Simulation summary

At the RPBE//rev-vdW-DF2 level, the elementary step CH3C(O)2CHC(CH3)O* + * → CH3C(O)2CHC(CH2)O* + H* on Mo(111) (remark: not checked against measurements) shows a reaction energy E_rxn, non-interacting separate adsorbates of -0.33 eV.
At the r²SCAN+rVV10//rev-vdW-DF2 level, the elementary step CHNH* + * → HCN* + H* on Ru(10-15) (remark: not checked against measurements) shows a reaction energy E_rxn, non-interacting separate adsorbates of -0.44 eV.
According to r²SCAN+rVV10, the reaction O-Zr(C5H5)(NMe2)2* → O-Zr(C5H5)(NMeCH2)* + HNMe2 (hydrogen transfer between ligands; following O-H* + ZrCp(NMe2)3 → O-Zr(C5H5)(NMe2)2* + HNMe2; the grafted Zr is bonded to one O of the surface) on α-cristobalite SiO2(101) with single silanols (one OH per surface Si) at 4.9 per nm² (in-plane supercell area 1.63 nm²) (remark: not checked against measurements) has a reaction energy with products still adsorbed of 0.65 eV.